{"formula": "amorphous Fe90Nb5Ta5", "xc": "DFT (r2SCAN)", "remark": "a learned potential made the glass; some cells are partly ordered; this method failed its lab check", "κ_L(300 K) [W/m·K]": 0.82}
{"formula": "Fe0.68Ta0.06B0.26 metallic glass", "xc": "DFT (r2SCAN)", "remark": "a learned potential made the glass; this method failed its lab check", "κ_L(300 K) [W/m·K]": 0.76}
{"formula": "W0.54Pt0.24Co0.17B0.05 metallic glass", "xc": "DFT (r2SCAN)", "remark": "a learned potential made the glass; some cells are partly ordered; this method failed its lab check", "κ_L(300 K) [W/m·K]": 0.51}
{"formula": "Co0.63Ni0.23Nb0.14 metallic glass", "xc": "DFT (r2SCAN)", "remark": "a learned potential made the glass; this method failed its lab check", "κ_L(300 K) [W/m·K]": 0.94}
{"formula": "Fe0.55Co0.2Y0.05B0.2 metallic glass", "xc": "DFT (r2SCAN)", "remark": "a learned potential made the glass; this method failed its lab check", "κ_L(300 K) [W/m·K]": 0.81}
{"formula": "Co0.62B0.13P0.25 metallic glass", "xc": "DFT (r2SCAN)", "remark": "a learned potential made the glass; this method failed its lab check", "κ_L(300 K) [W/m·K]": 0.75}
{"formula": "Fe0.64Ni0.1B0.26 metallic glass", "xc": "DFT (r2SCAN)", "remark": "a learned potential made the glass; this method failed its lab check", "κ_L(300 K) [W/m·K]": 0.91}
{"formula": "Fe0.72Ta0.09B0.19 metallic glass", "xc": "DFT (r2SCAN)", "remark": "a learned potential made the glass; this method failed its lab check", "κ_L(300 K) [W/m·K]": 0.74}
{"formula": "Fe0.65B0.29P0.06 metallic glass", "xc": "DFT (r2SCAN)", "remark": "a learned potential made the glass; this method failed its lab check", "κ_L(300 K) [W/m·K]": 0.82}
{"formula": "amorphous Co71Ta20Zr9", "xc": "DFT (r2SCAN)", "remark": "a learned potential made the glass; this method failed its lab check", "κ_L(300 K) [W/m·K]": 0.63}
{"formula": "Fe0.89Hf0.11 metallic glass", "xc": "DFT (r2SCAN)", "remark": "a learned potential made the glass; some cells are partly ordered; this method failed its lab check", "κ_L(300 K) [W/m·K]": 0.69}
{"formula": "amorphous Co78Nb15B7", "xc": "DFT (r2SCAN)", "remark": "a learned potential made the glass; this method failed its lab check", "κ_L(300 K) [W/m·K]": 0.87}
{"formula": "amorphous Fe55Y20B13Si12", "xc": "DFT (r2SCAN)", "remark": "a learned potential made the glass; this method failed its lab check", "κ_L(300 K) [W/m·K]": 0.57}
{"formula": "Co0.72B0.09P0.19 metallic glass", "xc": "DFT (r2SCAN)", "remark": "a learned potential made the glass; this method failed its lab check", "κ_L(300 K) [W/m·K]": 0.82}
{"formula": "Fe0.72Ti0.09B0.19 metallic glass", "xc": "DFT (r2SCAN)", "remark": "a learned potential made the glass; this method failed its lab check", "κ_L(300 K) [W/m·K]": 0.91}
{"formula": "Fe0.57Co0.1B0.2P0.13 metallic glass", "xc": "DFT (r2SCAN)", "remark": "a learned potential made the glass; this method failed its lab check", "κ_L(300 K) [W/m·K]": 0.80}
{"formula": "amorphous Co71P18Mo6B5", "xc": "DFT (r2SCAN)", "remark": "a learned potential made the glass; this method failed its lab check", "κ_L(300 K) [W/m·K]": 0.83}
{"formula": "amorphous Fe74B20P6", "xc": "DFT (r2SCAN)", "remark": "a learned potential made the glass; this method failed its lab check", "κ_L(300 K) [W/m·K]": 0.95}
{"formula": "amorphous Zr54Ti21Fe18Ni7", "xc": "DFT (r2SCAN)", "remark": "a learned potential made the glass; this method failed its lab check", "κ_L(300 K) [W/m·K]": 0.64}
{"formula": "Fe0.76Ta0.13W0.11 metallic glass", "xc": "DFT (r2SCAN)", "remark": "a learned potential made the glass; this method failed its lab check", "κ_L(300 K) [W/m·K]": 0.61}
{"formula": "Fe0.85Co0.05P0.1 metallic glass", "xc": "DFT (r2SCAN)", "remark": "a learned potential made the glass; some cells are partly ordered; this method failed its lab check", "κ_L(300 K) [W/m·K]": 0.97}
{"formula": "Co–P metallic glass (90 at.% Co and 10 at.% P)", "xc": "DFT (r2SCAN)", "remark": "a learned potential made the glass; some cells are partly ordered; this method failed its lab check", "κ_L(300 K) [W/m·K]": 0.98}
{"formula": "Fe0.44Co0.36B0.2 metallic glass", "xc": "DFT (r2SCAN)", "remark": "a learned potential made the glass; this method failed its lab check", "κ_L(300 K) [W/m·K]": 0.92}
{"formula": "Co0.7Fe0.06B0.24 metallic glass", "xc": "DFT (r2SCAN)", "remark": "a learned potential made the glass; this method failed its lab check", "κ_L(300 K) [W/m·K]": 0.90}
{"formula": "Fe–Co–B metallic glass (70 at.% Fe, 20 at.% Co and 10 at.% B)", "xc": "DFT (r2SCAN)", "remark": "a learned potential made the glass; some cells are partly ordered; this method failed its lab check", "κ_L(300 K) [W/m·K]": 0.99}
{"formula": "Fe0.66Ta0.1B0.24 metallic glass", "xc": "DFT (r2SCAN)", "remark": "a learned potential made the glass; this method failed its lab check", "κ_L(300 K) [W/m·K]": 0.65}
{"formula": "Co0.65Zr0.15Fe0.14B0.06 metallic glass", "xc": "DFT (r2SCAN)", "remark": "a learned potential made the glass; this method failed its lab check", "κ_L(300 K) [W/m·K]": 0.80}
{"formula": "Fe0.76Ta0.08B0.16 metallic glass", "xc": "DFT (r2SCAN)", "remark": "a learned potential made the glass; this method failed its lab check", "κ_L(300 K) [W/m·K]": 0.77}
{"formula": "Fe0.67W0.08Zr0.05B0.2 metallic glass", "xc": "DFT (r2SCAN)", "remark": "a learned potential made the glass; this method failed its lab check", "κ_L(300 K) [W/m·K]": 0.70}
{"formula": "amorphous Fe66B18Hf16", "xc": "DFT (r2SCAN)", "remark": "a learned potential made the glass; this method failed its lab check", "κ_L(300 K) [W/m·K]": 0.56}
{"formula": "amorphous Ni81B19", "xc": "DFT (r2SCAN)", "remark": "a learned potential made the glass; this method failed its lab check", "κ_L(300 K) [W/m·K]": 1}
{"formula": "amorphous Co87Zr13", "xc": "DFT (r2SCAN)", "remark": "a learned potential made the glass; some cells are partly ordered; this method failed its lab check", "κ_L(300 K) [W/m·K]": 0.85}